Calculated properties

Mo (Im-3m, #229), Ni-O pair (Ni on Mo's site and interstitial O), 108-site supercell
functional: r²SCAN
remark: not checked against measurements; the interaction reaches far, so further shells and periodic images may matter
binding energy (of the most stable configuration found, positive if they attract): 1.168 eV

HfSiO4 (I41/amd), Sb migration by the interstitial mechanism, path: the lowest for long-range travel along one line, charge +3
functional: HSE06
remark: not checked against measurements
migration barrier: 1.94 eV

MoI4 adsorbed on Si-terminated tetragonal MoSi2(112) precovered with 5.6 I per nm², 1.24 nm² cell
functional: optB88-vdW//rev-vdW-DF2
remark: the same calculation in rev-vdW-DF2 missed its lab check on clean surfaces; the surface itself rearranges; an adsorbed state may be short-lived; the search may have missed a lower arrangement of the layer
adsorption energy (negative if bound): -0.71 eV

reaction H2* + Cl* → HCl* + H* on Si-terminated PtSi(011) (axes b < a < c) precovered with 6.3 Cl per nm², 1.58 nm² cell
functional: harmonic transition-state theory on optB88-vdW//rev-vdW-DF2
remark: the same calculation in rev-vdW-DF2 missed its lab check on clean surfaces' barriers; the surface itself rearranges
log10 of the backward rate constant in s⁻¹ (300 °C, per site at unit coverages): 5.2

a shorted capacitor of tetragonal (P4mm) PbTiO3 (001) between Ir(001) electrodes, 16 cation planes thick, ending in TiO2 below and PbO above, fcc Ir strained to fit the film, abrupt single-domain model
functional: r²SCAN+rVV10
remark: not checked against measurements
energy difference between the polarities (polarized up minus down): -1.11 J/m²

Ge, B<sub>Ge</sub>-Si<sub>Ge</sub>, at the measured lattice, charge -1, C3v symmetry, local vibrational mode: the highest of 4, mainly a stretch of Si-B
functional: PBEsol
harmonic wavenumber (64-site cell, one k-point): 592 cm-1

the reaction Al(N(CH3)2)3* → Al(N(CH3)2)2* + N(CH3)2* on Al-terminated RuAl(100) precovered with 1.9 tmm per nm², 1.61 nm² cell, tmm: trimethylenemethane
functional: harmonic transition-state theory on optB88-vdW//rev-vdW-DF2
remark: the same calculation in rev-vdW-DF2 missed its lab check on clean surfaces' barriers; may be too fast, as any rise to the separated fragments isn't counted
log10 of the forward rate constant in s⁻¹ (200 °C): 5.8
log10 of the forward rate constant in s⁻¹ (300 °C): 7.0
log10 of the forward rate constant in s⁻¹ (400 °C): 7.9
log10 of the reaction probability per collision from the gas (300 °C, if the layer doesn't block it): 0.0

β-Si3N4(0001) with 6.0 Si-H and 6.0 NH per nm², O atom (in HO2; bonded to H and O; donating an H bond to N) of reacted O2 (turned into HO2 (with H from the slab, on Si)), coverage 0.67 per nm²
functional: HSE06 ΔSCF on r²SCAN+rVV10 geometries
remark: its lab check passed, but had no case like this; other products may be lower; less sure, as electrons probably drifted into a level that the hole pulls down
core-level O 1s binding energy (from the vacuum level of the adsorbate-free surface, calibrated to one measured line): 537.63 eV

bare (1-102) surface of α-Al<sub>2</sub>O<sub>3</sub>, ordered monolayer of the phosphonic acid C12H27O3P (R-PO(OH)2 → RPO3H* + H*, R = dodecyl, H* on a surface anion), 4.11 molecules per nm², 1 per cell
functional: rev-vdW-DF2
remark: this kind of calculation missed its lab check; such changes were mostly too negative
change in work function on coating (the step in the vacuum level, with no band bending): -1.14 eV

the first intermediate in the aqueous cleavage of the Si-N bond of SiF3-NHCH3 (a cluster model of SiCN) by water (helped by H3PO4), 3 further explicit waters, etchant at 1 mol/L, associative path; at this point: adduct
functional: B3LYP-D4/C-PCM
Si-N distance (bond to the leaving group): 1.697 Å
Si-O distance (new bond): 1.721 Å
angle between the new bond and the bond to the leaving group: 123 degrees

a-InGaZnO<sub>4</sub> model prepared by cooling at 3 K/ps, O atom (neighbours Ga at 1.81 Å (which has 4 O), Zn at 1.97 Å (4 O), Zn at 2.04 Å (5 O)), defect-free, quenched sample 6, 1 eV broadening, energy scale calibrated to ZnO's measured peak
functional: r²SCAN with a full core hole
remark: such values missed their lab check; a learned potential made the glass
onset of the O K-edge absorption (where the cross-section reaches 0.25 Mb): 531.72 eV
centroid of the O K-edge absorption (over 528 to 548 eV): 538.40 eV
peak energy of the O K-edge absorption (1st of 2 peaks): 534.0 eV
peak energy of the O K-edge absorption (2nd of 2 peaks): 541.0 eV

SiH<sub>2</sub>I at Ni-terminated Ni<sub>2</sub>Si(100) (δ phase, b < a < c axis convention) precovered by 2.9 CH<sub>2</sub>CHCH<sub>2</sub> per nm², 1.05 nm² cell
functional: optB88-vdW//rev-vdW-DF2
remark: the same calculation in rev-vdW-DF2 missed its lab check on clean surfaces
formation energy (against SiH4(g), HI(g) and H2(g)): -1.90 eV

α-cristobalite SiO<sub>2</sub>(101) with 4.9 OCH<sub>3</sub> per nm², recoil ejection of SiO(CH3) from the surface, kick along the outward normal to the group SiO(CH3) as a whole, which has 3 Si-O bonds to the surface and whose Si lies 3.33 Å below the highest atom, 1.63 nm² cell at 0 K, one trajectory after a recoil of 31.68 eV
functional: r²SCAN molecular dynamics
magnetic moment within the SiO(CH3)'s atomic spheres (at 49.55 fs): 0.01 μB
magnetic moment within the SiO(CH3)'s atomic spheres (at 58.26 fs): 0.00 μB
magnetic moment within the SiO(CH3)'s atomic spheres (at 67.58 fs): 0.09 μB
magnetic moment within the SiO(CH3)'s atomic spheres (at 77.88 fs): 0.13 μB

trigonal FOY, N<sub>O</sub>
functional: G0W0@r²SCAN + r²SCAN relaxation energies
remark: the host's gap may be too narrow; not converged with the cell's size; not checked against measurements
transition level above valence band (0/-1): 2.97 eV

GeTe (R3m, #160), polar rhombohedral structure, in uniaxial strain normal to (11-20), lateral lattice held
functional: RPBE
remark: past the first instability in r2SCAN
true tensile stress (at 6% tensile strain): 3.57 GPa
true tensile stress (at 9% tensile strain): 4.82 GPa
true tensile stress (at 12% tensile strain): 5.74 GPa
true tensile stress (at 15% tensile strain): 6.40 GPa
true tensile stress (at 18% tensile strain): 6.84 GPa
true tensile stress (at 21% tensile strain): 7.08 GPa

zinc-blende BP, N<sub>i</sub>, charge -1
functional: r²SCAN + T-matrix
remark: not checked against measurements; rough, as an atom is too loosely held to be harmonic
lowest resonant phonon-scattering frequency (sharp or broad, from the scattering phase shifts): 2.1 THz

hydroxyl-covered monoclinic ZrO<sub>2</sub>(-111) with a bridging OH density of 4.5 × 10¹⁴ cm⁻², surface O atom (bonded to H and Zr, and to Hf of the adsorbate; 0.4 Å above the adsorbate-free surface's top heavy atom) beside intact adsorbed HfCp(NMe2)3, coverage 0.75 per nm²
functional: r²SCAN ΔSCF on r²SCAN+rVV10 geometries
remark: its lab check passed, but had no case like this; partly dissociated, with a bond stretched by over 18%; at best metastable, as a reacted form is lower; a bond of the surface opens
core-level O 1s binding energy (from the vacuum level of the adsorbate-free surface, calibrated to one measured line): 536.00 eV
core-level O 1s binding-energy shift (relative to the substrate's own line): 1.34 eV
initial-state part of the O 1s shift (relative to the substrate's own line): 0.59 eV
final-state (screening) part of the O 1s shift (relative to the substrate's own line): 0.75 eV

amorphous Ga-Zn mixed oxide with a molar Ga-to-Zn ratio of 2:1, Zn atom (bonded to 3 O; 3.65 Å from the defect) at an O vacancy (charge +2; the missing O was bonded to 2 Ga and 1 Zn; nearest metals Zn at 1.8 Å, Ga at 2.1 Å, Ga at 2.6 Å, Zn at 3.0 Å and Ga at 3.3 Å)
functional: LAK on r²SCAN geometries
remark: such values missed their lab check; a learned potential made the glass
quadrupole coupling C_Q of ⁶⁷Zn: 49.4 MHz

the aqueous cleavage of the Si-O bond of Si(OH)2-O in the ring Si(OH)2O(SiH2O) (a cluster model of strained SiO2) by HO2⁻ (keeping its O-O bond), 3 further explicit waters, etchant at 1 mol/L, associative path
functional: r²SCAN-D4/SMD//B3LYP-D4
remark: this method missed its lab check; another of the molecules may react from a side branch more easily
Gibbs energy barrier at 25 °C (largest rise from the reactants or any minimum reached first): 31.4 kJ/mol
log10 of the Eyring rate per bond in s⁻¹ (25 °C, 1 mol/L of etchant): 7.3

otherwise clean GaN(10-10), reaction GaCl3(g) + NH2* → NH(GaCl2)* + HCl(g) (exchange with a surface group; the two bonds swap partners) at a surface Ga atom, a neighbouring N bears H, 1.32 nm² cell
functional: r²SCAN+rVV10
remark: not checked against measurements
adsorption energy before reaction (negative if bound): -2.87 eV

HF2⁻ attack on an AlCl2(H2O)-NHAl(OH)2(H2O) cluster representing AlN with Al–N bond rupture in aqueous medium, 1 M etchant, 3 more waters treated explicitly, bond from the metal to the incoming group forms first
functional: ωB97M-V/C-PCM//B3LYP-D4
remark: this method missed its lab check; includes the metal's uptake of water; the metal may hold too few waters; forms with a further bridge, which can be much lower, were left out
Gibbs energy of the reactant complex relative to the separated reactants (25 °C): -33.4 kJ/mol
Gibbs energy of the first transition state relative to the separated reactants (Al-F forms, 25 °C): -11.5 kJ/mol
Gibbs energy of the first intermediate relative to the separated reactants (with the bond whole and a new group other than water on the metal, 25 °C): -59.1 kJ/mol
Gibbs energy of the second transition state relative to the separated reactants (Al-F forms and 2 H transfers, 25 °C): -26.5 kJ/mol
Gibbs energy of the second intermediate relative to the separated reactants (with the bond whole and a new group other than water on the metal, 25 °C): -82.8 kJ/mol
Gibbs energy of the third transition state relative to the separated reactants (Al-N breaks, 25 °C): -46.7 kJ/mol

Ru(0001), with a quarter layer of O in hcp hollows (2×2), band of the Ru-C stretch of CH bonded to two C and Ru (mixed with the antisymmetric Ru-C stretch of C bonded to two C and three Ru; one mode per cell) at the reacting site after the step RuCp2 → C10H9Ru* + H* (RuCp2 dissociates at a C-H bond of a ring), 1.0 nm² cell
functional: r²SCAN+rVV10
remark: not checked against measurements; the product may have lower forms
infrared intensity (per cell, field normal to the surface): 7.3 km/mol

4H-CSi (P6<sub>3</sub>mc, #186), Be<sub>Si</sub>-N<sub>C</sub>, 4H polytype, charge 0, spin 1/2, on the hexagonal site of C and the hexagonal site of Si, about Cs symmetry, nucleus: C with 1 Be at 1.81 Å and 3 Si at 1.85 to 1.87 Å, 3.17 Å from the atom with the most spin, mean of 2 alike
functional: HSE06
isotropic ¹³C hyperfine coupling a: 13.7 MHz
axial ¹³C hyperfine coupling b (A∥ = a + 2b): 6.69 MHz
net spin on the atom (in its Voronoi cell): 0.061 electrons
net s spin on the atom (in its PAW sphere): 0.003 electrons
net p spin on the atom (in its PAW sphere): 0.036 electrons

Si, Au<sub>Si</sub>-Li<sub>i</sub>, charge -1, spin 1/2, about C1 symmetry, nucleus: Si with 4 Si at 2.36 to 2.37 Å, 5.85 Å from the atom with the most spin
functional: HSE06
remark: the isotropic part lacks core polarization
principal ²⁹Si hyperfine value (smallest in size): -20.0 MHz
principal ²⁹Si hyperfine value (middle in size): -21.2 MHz
principal ²⁹Si hyperfine value (largest in size): -32.1 MHz

Ti atom dissolved interstitially in amorphous Ni<sub>50</sub>Ta<sub>50</sub>, relaxed from the largest voids, mean over sites
functional: r²SCAN
remark: this method missed its lab check; a learned potential made the glass; single hops understate the barrier to diffusion
barrier of the easiest single hop: 1.61 eV

PFO adsorbed on Pt(111)
functional: optB88-vdW//rev-vdW-DF2
remark: the same calculation in rev-vdW-DF2 missed its lab check
formation energy (against H2O(g), PH3(g), HF(g) and H2(g)): -2.38 eV

S GB diffusion in fcc Ir (along the Σ3(112)[1-10] STGB)
functional: RPBE
remark: the same calculation in r2SCAN missed its lab check
migration barrier of the pair of substitutional S and a vacancy on Ir sites (along [1-10]): 1.60 eV
migration barrier of the pair of substitutional S and a vacancy on Ir sites (along [11-1]): 1.53 eV
migration barrier of the S interstitial or interstitialcy (along [1-10]): 0.48 eV
migration barrier of the S interstitial or interstitialcy (along [11-1]): 2.82 eV

amorphous Si:H at 10 at.% H concentration (cell composition H<sub>12</sub>Si<sub>108</sub>), one Ar atom, at one cell's bottleneck, in a ring of 11 Si atoms, centred 2.18 Å from the nearest atom of the undisturbed glass, closest contact Ar to Si 2.61 Å, at the transition state
functional: r²SCAN+rVV10
remark: a learned potential made the glass
harmonic wavenumber of the guest with the glass held still (highest mode): 310 cm-1
harmonic wavenumber of the guest with the glass held still (2nd highest mode): 260 cm-1

WO<sub>2</sub>Cl<sub>2</sub>···CH<sub>3</sub>CH<sub>2</sub>OH precursor complex on the gas-phase protolysis pathway to WO<sub>2</sub>(CH<sub>3</sub>CH<sub>2</sub>O)Cl + HCl, singlet
functional: ωB97M-V//ωB97X-D3(BJ)
remark: not checked against measurements
enthalpy at 298 K relative to the separated reactants: -56.5 kJ/mol

bixbyite In2O3 (Ia-3), As on O's site, net spin 1 μB at charge +2 and 0 μB at charge +1
functional: r²SCAN
remark: it has rearranged away from the named sites; one charge is never the lowest (negative U); such energies were too low in their lab check
vertical emission energy if radiative (electron capture at charge +2): 0.08 eV
vertical photoionization energy (electron release from charge +1): 1.45 eV

beta-Ga<sub>2</sub>O<sub>3</sub>, Ca<sub>Ga</sub>-V<sub>O</sub>, on the Ga site with 4 O neighbours at a mean 1.84 Å and the O site with 3 Ga neighbours at a mean 1.91 Å, net spin 2 μB at charge +3 and 1 μB at charge +2
functional: r²SCAN
remark: one charge would lose its carrier to a band; this method missed its lab check
transition level above valence band (+3/+2): -0.40 eV
transition level below conduction band (+3/+2): 3.42 eV

bare Co(0001), reaction AlMe3 → AlMe2* + Me* (dissociative adsorption), 0.84 nm² cell
functional: r²SCAN+rVV10
remark: other bonds change too
zero-point correction to the activation barrier (from the start of the path): 0.00 eV
zero-point correction to the transition-state energy (relative to the separated reactants): 0.00 eV
zero-point correction to the reaction energy (from the separated reactants to the product): -0.01 eV